- Sc$_{2}$VO$_{4}$(PO$_{4}$) (space group No. 119): TASK theoretical E$_{g}$^dir − E$_{g}$ (TASK) 0.00 eV
- Ba5Sr2O5(O2)2 (space group I4/mmm): TASK theoretical E$_{g}$^dir − E$_{g}$ (TASK) 0.19 eV
- NdThB2CN3 (space group R32): TASK (remark: 4f levels left out) theoretical E$_{g}$^dir − E$_{g}$ (TASK) 0.01 eV
- ordered Ga$_{0.25}$Al$_{0.75}$N (space group No. 31): TASK theoretical E$_{g}$^dir − E$_{g}$ (TASK) 0.00 eV